Simulation summary

crystal, symmetry, functional, phonon cutoff frequency [cm^-1], highest LO phonon frequency at Γ [cm^-1], phonon band center [cm^-1], ΘD from the first moment of the phonon DOS [K], max. phononic bandgap width [cm^-1], ZPE [meV atom⁻¹]
As₂TeSe₂, No. 12, r2SCAN+rVV10, 247, 246, 127, 243, 0, 23.5